Calculated properties

CaLaNiO4 (space group No. 107)
functional: r2SCAN+U
wavelength (dip in reflectance): 570 nm
reflectance (dip in reflectance): 9 %

Zn2GaTe4 (space group No. 121)
functional: r2SCAN+rVV10
wavelength (dip in reflectance): 410 nm
reflectance (dip in reflectance): 26 %

Li2TiIr2ZnGa2 (space group No. 115)
functional: r2SCAN
wavelength (dip in reflectance): 690 nm
reflectance (dip in reflectance): 42 %

TmAsSe (space group No. 62)
functional: r2SCAN
wavelength (dip in reflectance): 410 nm
reflectance (dip in reflectance): 30 %

SrCu3Ru4O12 (space group Im-3)
functional: r2SCAN
wavelength (dip in reflectance): 440 nm
reflectance (dip in reflectance): 24 %

Ca5Ag4Al (space group No. 123)
functional: r2SCAN
wavelength (dip in reflectance): 440 nm
reflectance (dip in reflectance): 45 %

Ti2IrPdCu2Al2 (space group P-4m2)
functional: r2SCAN
wavelength (dip in reflectance): 480 nm
reflectance (dip in reflectance): 39 %

Y3Mg3Pt2Ag (space group No. 189)
functional: r2SCAN
wavelength (dip in reflectance): 740 nm
reflectance (dip in reflectance): 50 %

La2MgPd2 (space group No. 127)
functional: r2SCAN
wavelength (dip in reflectance): 430 nm
reflectance (dip in reflectance): 42 %

ZrCu4Al (space group No. 191)
functional: r2SCAN
wavelength (dip in reflectance): 510 nm
reflectance (dip in reflectance): 42 %

ScMg2Al (space group No. 47)
functional: r2SCAN
wavelength (dip in reflectance): 390 nm
reflectance (dip in reflectance): 50 %

KRuP (space group No. 129)
functional: r2SCAN+rVV10
wavelength (dip in reflectance): 720 nm
reflectance (dip in reflectance): 25 %

SrCaAs2 (space group No. 189)
functional: r2SCAN+rVV10
wavelength (dip in reflectance): 460 nm
reflectance (dip in reflectance): 33 %

ZrRhAu2 (space group No. 129)
functional: r2SCAN
wavelength (dip in reflectance): 650 nm
reflectance (dip in reflectance): 47 %

TaRh (space group No. 123)
functional: r2SCAN
wavelength (dip in reflectance): 720 nm
reflectance (dip in reflectance): 48 %

RhPtZnIn (space group No. 216)
functional: r2SCAN
wavelength (dip in reflectance): 480 nm
reflectance (dip in reflectance): 36 %